{"formula": "hexagonal ScRuSi(10-11)", "case": "sites: 1", "xc": "RPA, on RPBE's structures", "adsorption energy of H in the RPA [eV]": -0.96}
{"formula": "Hf2GeSiO8", "sg": "I-4", "xc": "HSE06 hybrid DFT", "static dielectric constant": 14.7}
{"formula": "AuSc7B24O48", "sg": "#5", "xc": "r2SCAN meta-GGA", "volume [Å³/atom]": 11.2}
{"formula": "TlPdSe", "sg": "#62", "xc": "r2SCAN meta-GGA", "density [g/cm³]": 7.90, "energy above competing phases [meV/atom]": 123, "cohesive energy [eV/atom]": 3.20, "states at Fermi level [per eV per atom]": 0.33}